Simulation summary

H-decorated N vacancy near the interface of Al0.25Ga0.75N grown pseudomorphically on GaN(0001), 1.0 Å into the Al0.25Ga0.75N from interface 1, the Ga face, (0001), of GaN against Al0.25Ga0.75N / r2SCAN (remark: one site in one model; the passivant doesn't stay bonded at the defect; not checked against measurements) / binding energy (positive if bound) relative to interstitial H 5.0 Å into the Al0.25Ga0.75N (Fermi level at the VBM of GaN) 0.85 eV / binding energy (positive if bound) relative to interstitial H 5.0 Å into the Al0.25Ga0.75N (Fermi level at mid-gap of GaN) 0.85 eV